{"compound": "alpha-cristobalite SiO2 (101) surface carrying 4.9 × 10¹⁴ single silanols/cm²", "system": "band of the Si-O stretch of O bonded to Ir and Si (mixed with the rock of CH2 bonded to two C; 2 modes per cell) at the reacting site after the step O-H* + Ir(EtCp)(cod) → O-Ir(cod)* + EtCpH (cod = 1,5-cyclooctadiene), 1.6 nm² cell", "method": "DFT (PBEsol)", "remark": "not checked against measurements; another conformer than in r2SCAN+rVV10; the product may have lower forms", "IR intensity per cell with the field normal to the surface [km/mol]": 200}